Calculated properties

HF adsorbed on bare α-quartz SiO2(0001), closed by siloxane bridges, coverage 0.70 per nm², intact
functional: rev-vdW-DF2//r2SCAN+rVV10
remark: not checked against measurements
ΔE$_{ads}$ (negative means binding): -0.22 eV